Computed values

At the r2SCAN meta-GGA level, diffusion of the pair of substitutional Mg and a vacancy on Si sites along the (211) twin boundary in C11b MoSi2 (remark: not checked against measurements; may be too low, as the bulk's cell is small) shows a segregation energy from the same defect in bulk MoSi2 (negative if bound) of -2.79 eV.